Si3CO8 (C2) | HSE06 | E_mix (ref. SiO2 and CO2, both P1): 45.58 meV/atom
SiC3O8 (C2) | WC (remark: doubtful: it includes the strain energy of another functional's geometry) | E_mix (ref. SiO2 and CO2, both P1): 19.60 meV/atom